Formula  Space group  Case  Method  Remark  Result
pristine Ru(0001)  -  band of the symmetric Ru-Si stretch of Si bonded to two C and three Ru (mixed with the motion of the slab's own bonds; one mode per cell) at the reacting site after the step SiMe3* → SiMe2* + Me* (earlier: SiMe3(NMe2) dissociates at its bond to NMe2), 1.0 nm² supercell  rev-vdW-DF2  not checked against measurements; the product may have lower forms  absolute IR intensity A per cell (E-field perpendicular to the surface) 1.4 km/mol
isolated W adatom on Ag(111) under 1.5% biaxial compressive strain  -  -  r2SCAN+rVV10  this method missed its lab check on metal adatoms  atomic adsorption energy with respect to the isolated atom (negative means binding) -2.288 eV
zincblende ZnS with 50% Mg cation substitution  -  relaxed lattice parameters and positions (zero stress), one Zn$_{24}$Mg$_{24}$S$_{48}$ SQS, no configurational averaging  r2SCAN+rVV10  not checked against measurements  energy above the wurtzite phase 4.6 meV per formula unit
Ga-Zn-O in the amorphous phase (Ga:Zn at. ratio 5:1)  -  Ga atom (bonded to 5 O; 3.36 Å from the defect) at an O vacancy holding one H (charge -1; as H on metal; the missing O was bonded to 3 Ga; nearest metals Ga at 1.6 Å, Ga at 2.1 Å, Ga at 2.2 Å, Zn at 3.2 Å and Ga at 3.6 Å)  HSE06 on r2SCAN geometries  such values missed their lab check; a learned potential made the glass; metals trap two of the electrons  ⁷¹Ga quadrupolar coupling constant C_Q 11.5 MHz
Ni$_2$Al$_3$  P-3m1, trigonal  freestanding NW (wire axis ∥ [2-1-10], D = 0.46 nm), 5 atoms/cell, cell formula Al$_3$Ni$_2$  RPBE on rescaled r2SCAN geometries  not checked against measurements  excess energy with respect to bulk at 0 K 1.313 eV atom⁻¹; (E − E$_{bulk}$)/A at 0 K (A the nominal surface area) 1.75 J m-2
interfacial C at coincident Cu(111)/W(110)  -  one impurity atom per 1.11 nm² at the lowest-energy interstitial site, commensurate at 10:8 surface unit cells, relative rotation 5.3°, W slab under -0.3% and -2.3% strain  r2SCAN  not checked against measurements; an idealized interface, with no sites tried inside the W  energy change on moving the solute from an interstitial site in bulk Cu to the segregation site -1.92 eV
WOF$_4$ + SiH(CH$_3$)$_3$ → WH(O)F$_3$ + SiF(CH$_3$)$_3$ (gas-phase ligand exchange)  -  -  ωB97M-V//ωB97X-D3(BJ)  -  Eckart transmission coefficient for the highest-energy transition state at 100 °C 1; Eckart transmission coefficient for the highest-energy transition state at 200 °C 1; Eckart transmission coefficient for the highest-energy transition state at 300 °C 1; Eckart transmission coefficient for the highest-energy transition state at 400 °C 1
COOH adsorbed on Rh(111) precovered with 1.9 acac per nm²  -  1.57 nm² cell, acac: acetylacetonate  RPBE//rev-vdW-DF2  the same calculation in rev-vdW-DF2 missed its lab check on clean surfaces; the clean surface's cell may differ in width  adsorption energy penalty vs. the clean surface (positive = weaker binding) -0.12 eV